DFT results

Compound & Space group & Method & Volumetric mass density [g/cm³] & Energy above the lowest-energy combination of other phases [meV atom⁻¹] & Cohesive energy (E$_{coh}$) [eV per atom] \\
\hline
Li$_2$CaMgCl$_6$ & R3 & r2SCAN & 2.23 & 24 & 3.75 \\